DFT results

* α-cristobalite SiO2(101) surface with 4.9 single silanol groups per nm², O atom (in C9H22O4V; bonded to H and V; accepting 2 H bonds from O, donating an H bond to O) of the adsorbed product of the step O-H* + VO(OiPr)3 → O-V(OH)(OiPr)3*, surface coverage 0.61 nm⁻²: r2SCAN ΔSCF on r2SCAN+rVV10 geometries (remark: its lab check passed, but had no case like this; the product may have lower forms) O 1s core-level binding energy (CLBE, from the surface's pre-adsorption vacuum level, aligned to one measured peak) 537.10 eV, O 1s BE shift from the substrate signal -0.87 eV, initial-state contribution to the substrate-referenced oxygen 1s binding-energy shift 0.08 eV, final-state contribution to the O 1s core-level shift relative to the substrate peak -0.95 eV
* aminated monoclinic HfO2(001), with 3.8 bridging NH2 and 3.8 bridging OH per nm², O atom (in C6O6W; bonded to C, and to Hf of the surface) of reacted W(CO)6 (turned into C6H2NO6W (with NH2 from the slab, on Hf)), coverage 0.95 per nm²: HSE06 ΔSCF on r2SCAN+rVV10 geometries (remark: its lab check passed, but had no case like this; the surface is metastable, as it has a lower form; other products may be lower) O 1s core-level binding energy (CLBE, from the surface's pre-adsorption vacuum level, aligned to one measured peak) 537.54 eV, O 1s BE shift from the substrate signal 2.84 eV